r2SCAN shifted to the HSE06 gap gives Ba2SrGa2O6 (space group I4/mmm) an optical absorption edge at 1 μm⁻¹ (direct transitions only) of 3.23 eV, a calculated onset–gap separation (E_onset − E_gap) of 0.58 eV, an optical absorption edge at 10 μm⁻¹ (direct transitions only) of 4.73 eV, a linear absorption coefficient (direct transitions, 589 nm) of 0.00 per μm and an ideal solar cell efficiency for a 0.5 μm thick absorber with direct absorption only of 2.1 %. r2SCAN+U shifted to the HSE06 gap predicts that Ba₃VB₃O₉ (space group R3̄, No. 148) has an optical absorption edge at 1 μm⁻¹ (direct transitions only) of 4.84 eV, a calculated onset–gap separation (E_onset − E_gap) of 1.70 eV, an optical absorption edge at 10 μm⁻¹ (direct transitions only) of 7.02 eV, a linear absorption coefficient (direct transitions, 589 nm) of 0.00 per μm and an ideal solar cell efficiency for a 0.5 μm thick absorber with direct absorption only of 0.2 %. r2SCAN shifted to the HSE06 gap gives KC₂O₂N₅ (space group P1̄, No. 2) an optical absorption edge at 1 μm⁻¹ (direct transitions only) of 3.50 eV, a calculated onset–gap separation (E_onset − E_gap) of 0.07 eV, an optical absorption edge at 10 μm⁻¹ (direct transitions only) of 4.41 eV, a linear absorption coefficient (direct transitions, 589 nm) of 0.00 per μm and an ideal solar cell efficiency for a 0.5 μm thick absorber with direct absorption only of 1.2 %. r2SCAN+rVV10 shifted to the HSE06 gap gives Mg₄MnSe₅ (magnesium manganese selenide) (space group Cm, No. 8) an optical absorption edge at 1 μm⁻¹ (direct transitions only) of 3.49 eV, a calculated onset–gap separation (E_onset − E_gap) of 0.06 eV, an optical absorption edge at 10 μm⁻¹ (direct transitions only) of 3.92 eV, a linear absorption coefficient (direct transitions, 589 nm) of 0.00 per μm and an ideal solar cell efficiency for a 0.5 μm thick absorber with direct absorption only of 1.3 %. r2SCAN+rVV10 shifted to the HSE06 gap gives GaNaTeS (space group I2₁2₁2₁, No. 24) an optical absorption edge at 1 μm⁻¹ (direct transitions only) of 3.14 eV, a calculated onset–gap separation (E_onset − E_gap) of 0.13 eV, an optical absorption edge at 10 μm⁻¹ (direct transitions only) of 3.76 eV, a linear absorption coefficient (direct transitions, 589 nm) of 0.00 per μm and an ideal solar cell efficiency for a 0.5 μm thick absorber with direct absorption only of 3.3 %. r2SCAN shifted to the HSE06 gap gives vanadium dioxyfluoride (space group P1, No. 1) an optical absorption edge at 1 μm⁻¹ (direct transitions only) of 3.23 eV, a calculated onset–gap separation (E_onset − E_gap) of 0.22 eV, an optical absorption edge at 10 μm⁻¹ (direct transitions only) of 3.63 eV, a linear absorption coefficient (direct transitions, 589 nm) of 0.00 per μm and an ideal solar cell efficiency for a 0.5 μm thick absorber with direct absorption only of 2.8 %. r2SCAN+rVV10 shifted to the HSE06 gap predicts that TlDyIn₂Cl₆ (thallium dysprosium indium chloride) (space group R3, No. 146) (remark: 4f levels left out) has an optical absorption edge at 1 μm⁻¹ (direct transitions only) of 3.88 eV, a calculated onset–gap separation (E_onset − E_gap) of 0.12 eV, an optical absorption edge at 10 μm⁻¹ (direct transitions only) of 4.00 eV, a linear absorption coefficient (direct transitions, 589 nm) of 0.00 per μm and an ideal solar cell efficiency for a 0.5 μm thick absorber with direct absorption only of 0.1 %. r2SCAN+U shifted to the HSE06 gap gives RbBe₂VF₈ (rubidium beryllium vanadium fluoride) (space group R3̄, No. 148) an optical absorption edge at 1 μm⁻¹ (direct transitions only) of 6.13 eV, a calculated onset–gap separation (E_onset − E_gap) of 2.32 eV, an optical absorption edge at 10 μm⁻¹ (direct transitions only) of 7.45 eV, a linear absorption coefficient (direct transitions, 589 nm) of 0.00 per μm and an ideal solar cell efficiency for a 0.5 μm thick absorber with direct absorption only of 0.0 %. r2SCAN+U+rVV10 shifted to the HSE06 gap predicts that LiTlFe₂Cl₈ (lithium thallium iron chloride) (space group C2/m, No. 12) has an optical absorption edge at 1 μm⁻¹ (direct transitions only) of 3.31 eV, a calculated onset–gap separation (E_onset − E_gap) of 0.07 eV, an optical absorption edge at 10 μm⁻¹ (direct transitions only) of 3.47 eV, a linear absorption coefficient (direct transitions, 589 nm) of 0.00 per μm and an ideal solar cell efficiency for a 0.5 μm thick absorber with direct absorption only of 2.2 %. r2SCAN shifted to the HSE06 gap predicts that NaCaAlF6·H2O (space group P21/c) has an optical absorption edge at 1 μm⁻¹ (direct transitions only) of 9.20 eV, a calculated onset–gap separation (E_onset − E_gap) of 0.10 eV, an optical absorption edge at 10 μm⁻¹ (direct transitions only) of 10.23 eV, a linear absorption coefficient (direct transitions, 589 nm) of 0.00 per μm and an ideal solar cell efficiency for a 0.5 μm thick absorber with direct absorption only of 0.0 %. r2SCAN+rVV10 shifted to the HSE06 gap gives C₁₁H₁₁CdNO₅ (space group P1̄, No. 2) an optical absorption edge at 1 μm⁻¹ (direct transitions only) of 4.57 eV, a calculated onset–gap separation (E_onset − E_gap) of 0.13 eV, an optical absorption edge at 10 μm⁻¹ (direct transitions only) of 4.74 eV, a linear absorption coefficient (direct transitions, 589 nm) of 0.00 per μm and an ideal solar cell efficiency for a 0.5 μm thick absorber with direct absorption only of 0.0 %. r2SCAN shifted to the HSE06 gap with spin–orbit coupling gives Cs₂NaIrF₆ (cesium sodium iridium fluoride) (space group R3̄m, No. 166) an optical absorption edge at 1 μm⁻¹ (direct transitions only) of 5.27 eV, a calculated onset–gap separation (E_onset − E_gap) of 0.84 eV, an optical absorption edge at 10 μm⁻¹ (direct transitions only) of 8.75 eV, a linear absorption coefficient (direct transitions, 589 nm) of 0.00 per μm and an ideal solar cell efficiency for a 0.5 μm thick absorber with direct absorption only of 0.0 %. r2SCAN+rVV10 shifted to the HSE06 gap gives C₁₃H₁₁ClF₂N₂O₃ (space group P1̄, No. 2) an optical absorption edge at 1 μm⁻¹ (direct transitions only) of 3.58 eV, a calculated onset–gap separation (E_onset − E_gap) of 0.01 eV, an optical absorption edge at 10 μm⁻¹ (direct transitions only) of 3.58 eV, a linear absorption coefficient (direct transitions, 589 nm) of 0.00 per μm and an ideal solar cell efficiency for a 0.5 μm thick absorber with direct absorption only of 1.0 %. r2SCAN+rVV10 shifted to the HSE06 gap gives Hg₂SiF₆ (space group P1̄, No. 2) an optical absorption edge at 1 μm⁻¹ (direct transitions only) of 4.10 eV, a calculated onset–gap separation (E_onset − E_gap) of 0.00 eV, an optical absorption edge at 10 μm⁻¹ (direct transitions only) of 4.22 eV, a linear absorption coefficient (direct transitions, 589 nm) of 0.00 per μm and an ideal solar cell efficiency for a 0.5 μm thick absorber with direct absorption only of 0.0 %. r2SCAN shifted to the HSE06 gap predicts that CaSr₃Cl₄F₄ (space group P4mm, No. 99) has an optical absorption edge at 1 μm⁻¹ (direct transitions only) of 7.77 eV, a calculated onset–gap separation (E_onset − E_gap) of 0.62 eV, an optical absorption edge at 10 μm⁻¹ (direct transitions only) of 8.23 eV, a linear absorption coefficient (direct transitions, 589 nm) of 0.00 per μm and an ideal solar cell efficiency for a 0.5 μm thick absorber with direct absorption only of 0.0 %. r2SCAN+rVV10 shifted to the HSE06 gap predicts that La₃YS₆ (lanthanum yttrium sulfide) (space group R3̄, No. 148) has an optical absorption edge at 1 μm⁻¹ (direct transitions only) of 3.76 eV, a calculated onset–gap separation (E_onset − E_gap) of 0.04 eV, an optical absorption edge at 10 μm⁻¹ (direct transitions only) of 3.93 eV, a linear absorption coefficient (direct transitions, 589 nm) of 0.00 per μm and an ideal solar cell efficiency for a 0.5 μm thick absorber with direct absorption only of 0.4 %. r2SCAN shifted to the HSE06 gap with spin–orbit coupling gives CsRb₂Pb₂F₇ (cesium rubidium lead fluoride) (space group C2/m, No. 12) an optical absorption edge at 1 μm⁻¹ (direct transitions only) of 3.85 eV, a calculated onset–gap separation (E_onset − E_gap) of 0.02 eV, an optical absorption edge at 10 μm⁻¹ (direct transitions only) of 4.96 eV, a linear absorption coefficient (direct transitions, 589 nm) of 0.00 per μm and an ideal solar cell efficiency for a 0.5 μm thick absorber with direct absorption only of 0.2 %. r2SCAN shifted to the HSE06 gap gives Cs₃HSe₂O₈ (space group P2₁/m, No. 11) an optical absorption edge at 1 μm⁻¹ (direct transitions only) of 6.53 eV, a calculated onset–gap separation (E_onset − E_gap) of 0.72 eV, an optical absorption edge at 10 μm⁻¹ (direct transitions only) of 7.19 eV, a linear absorption coefficient (direct transitions, 589 nm) of 0.00 per μm and an ideal solar cell efficiency for a 0.5 μm thick absorber with direct absorption only of 0.0 %. r2SCAN+U shifted to the HSE06 gap gives AcUZrO₆ (actinium uranium zirconium oxide) (space group P3̄1c, No. 163) an optical absorption edge at 1 μm⁻¹ (direct transitions only) of 3.97 eV, a calculated onset–gap separation (E_onset − E_gap) of 0.16 eV, an optical absorption edge at 10 μm⁻¹ (direct transitions only) of 5.63 eV, a linear absorption coefficient (direct transitions, 589 nm) of 0.00 per μm and an ideal solar cell efficiency for a 0.5 μm thick absorber with direct absorption only of 0.1 %. r2SCAN+rVV10 shifted to the HSE06 gap predicts that CdPaBr₆ (cadmium protactinium bromide) (space group C2/m, No. 12) has an optical absorption edge at 1 μm⁻¹ (direct transitions only) of 4.39 eV, a calculated onset–gap separation (E_onset − E_gap) of 1.61 eV, an optical absorption edge at 10 μm⁻¹ (direct transitions only) of 5.25 eV, a linear absorption coefficient (direct transitions, 589 nm) of 0.00 per μm and an ideal solar cell efficiency for a 0.5 μm thick absorber with direct absorption only of 0.8 %. r2SCAN+rVV10 shifted to the HSE06 gap predicts that C₈H₁₄N₄O₆P₂ (space group P1̄, No. 2) has an optical absorption edge at 1 μm⁻¹ (direct transitions only) of 4.06 eV, a calculated onset–gap separation (E_onset − E_gap) of 0.01 eV, an optical absorption edge at 10 μm⁻¹ (direct transitions only) of 4.41 eV, a linear absorption coefficient (direct transitions, 589 nm) of 0.00 per μm and an ideal solar cell efficiency for a 0.5 μm thick absorber with direct absorption only of 0.0 %. r2SCAN+rVV10 shifted to the HSE06 gap predicts that C₁₀H₁₀Br₂CdN₂ (space group Pnnm, No. 58) has an optical absorption edge at 1 μm⁻¹ (direct transitions only) of 4.43 eV, a calculated onset–gap separation (E_onset − E_gap) of 0.45 eV, an optical absorption edge at 10 μm⁻¹ (direct transitions only) of 5.20 eV, a linear absorption coefficient (direct transitions, 589 nm) of 0.00 per μm and an ideal solar cell efficiency for a 0.5 μm thick absorber with direct absorption only of 0.0 %. r2SCAN shifted to the HSE06 gap predicts that Sr7W4O19 (space group C2/m) has an optical absorption edge at 1 μm⁻¹ (direct transitions only) of 4.33 eV, a calculated onset–gap separation (E_onset − E_gap) of 0.10 eV, an optical absorption edge at 10 μm⁻¹ (direct transitions only) of 4.75 eV, a linear absorption coefficient (direct transitions, 589 nm) of 0.00 per μm and an ideal solar cell efficiency for a 0.5 μm thick absorber with direct absorption only of 0.0 %. r2SCAN+U+rVV10 shifted to the HSE06 gap predicts that CoHF₃ (space group P2₁/c, No. 14) has an optical absorption edge at 1 μm⁻¹ (direct transitions only) of 5.20 eV, a calculated onset–gap separation (E_onset − E_gap) of 0.12 eV, an optical absorption edge at 10 μm⁻¹ (direct transitions only) of 7.62 eV, a linear absorption coefficient (direct transitions, 589 nm) of 0.00 per μm and an ideal solar cell efficiency for a 0.5 μm thick absorber with direct absorption only of 0.0 %.